Simulation summary

According to rev-vdW-DF2, Al(C2H5)3* on RuAl(100) (Al-terminated) with 5.6 Cl per nm² pre-adsorbed (1.07 nm² cell) (remark: the search may have missed a lower arrangement of the layer) has a smallest bond length between C of the adsorbate and Al of the surface of 2.06 Å, a maximum Al–C bond distance in the adsorbate of 2.29 Å and a maximum C–C bond distance in the adsorbate of 1.54 Å.
At the rev-vdW-DF2 level, CH3CHC on the Al/Cu-terminated (101) facet of the θ phase of CuAl2 shows a smallest bond length between C of the adsorbate and Al of the surface of 1.99 Å, a smallest bond length between C of the adsorbate and Cu of the surface of 2.10 Å, a maximum C–C bond distance in the adsorbate of 1.50 Å and an internal C-H bond length of the adsorbate of 1.10 Å.
At the rev-vdW-DF2 level, CH2CHCH on Al-terminated NiAl(100) shows a smallest bond length between C of the adsorbate and Al of the surface of 1.99 Å, a maximum C–H bond distance in the adsorbate of 1.11 Å and a C–C bond length in the adsorbate of 1.54 Å.